DFT results

Fe4Co8AlSi3 [R-3m] by r²SCAN → formation energy -0.42 eV per atom